compound; space group; system; method; remark; result
InCs2Cl5; I4mm, no. 107; neutral V_Cs, 32-atom cell, from the pure elements; PET-OMat-S (machine-learned potential); -; defect formation energy 4.85 eV
Al2CoFe; P4/mmm, no. 123; Pt_Co, 1 in 8; r2SCAN meta-GGA; doubtful; "D(E) averaged from about 0.4 eV below to about 0.4 eV above EF 0.506 states/eV per atom; spin polarization near the Fermi level -51.81 %; net μ_spin per cell 3.622 Bohr magnetons; highest spin moment of any atom 1.073 Bohr magnetons"
SnAuAgBaSe4; C2, no. 5; neutral V_Ag, 32-atom cell; r2SCAN meta-GGA; -; "average nearest-neighbor outward relaxation at the defect site 0.084 Å; maximum host-atom displacement 0.479 Å"
FrLiMgTe2; I-4m2; (100) surface, 13.9 Å film; HSE06 hybrid DFT; -; theoretical VBM–CBM gap 2.60 eV
V4Mo4Cr; I4/mmm; (110) surface, 12.8 Å film; r2SCAN meta-GGA; -; theoretical VBM–CBM gap 0.00 eV
Al6Ag6Y2La; Fmmm, no. 69; -; r2SCAN meta-GGA; -; mean nearest-neighbour (NN) distance of lanthanum for a coordination number of 16 3.437 Å
Ti2Te3; C2/m, no. 12; (100) facet, 18.0 Å film; r2SCAN meta-GGA; -; E_surf 0.12 J m⁻²
zincblende BePo; -; (110) facet, 10.3 Å film; HISS+SOC; -; theoretical lowest direct band-gap energy E_dir 2.174 eV
Nb3Ru5B2; P4/mbm; P substituting for B, 1 in 8; optPBE-vdW; -; D(E) averaged from about 0.4 eV below to about 0.4 eV above EF 0.477 states/eV per atom
ZnSrF5; C2/c, no. 15; La_Sr, 1 in 4; OFR2; doubtful: the average over energy may be far from the value at the Fermi level itself, and can even change the other way; D(E) averaged from about 0.4 eV below to about 0.4 eV above EF 0.552 states/eV per atom
BaSrSi; F-43m; (110) surface, 8.2 Å film; DFT (PBEsol); -; E_surf 0.56 J m⁻²
CuInSTe; Cc; -; HSE06 hybrid DFT; -; cell volume per atom 25.7 Å^3/atom
nordenskiöldine (CaB2SnO6); -; neutral H_i, 40-atom cell, from the pure elements; DFT (PBEsol); -; defect formation energy 1.69 eV
Y2Sb; P4/nmm, no. 129; (100) facet, 6.6 Å film; r²SCAN+SOC; -; workfunction 3.19 eV
Nb3LiO8; P2_1/m, no. 11; Zn_Li, 1 in 4; DFT-LDA; doubtful: it includes the strain energy of another functional's geometry; ΔE_sub 2.06 eV
ErPd2In; Fm-3m; neutral Pd vacancy, 32-atom cell, from the pure elements; PET-OMat-S (machine-learned potential); -; defect formation energy 1.23 eV